Computed values

Formula & System & Functional & dTS(Ge–Si) of the bond formed in the reaction [angstrom] & dTS(H–Si) of the bond formed in the reaction [angstrom] & dTS(Ge–H) of the bond cleaved in the reaction [angstrom] & Lower limit on the imaginary-mode wavenumber at the TS [1/cm] & Zero-point correction to the TS energy referenced to the separated reactants [eV] \\
\hline
clean Si(100)-p(2×2) with buckled dimers & reaction GeH4 → GeH3* + H*, in-plane cell area 1.18 nm² & r²SCAN+rVV10 & 2.97 & 1.60 & 1.81 & 209 & -0.01 \\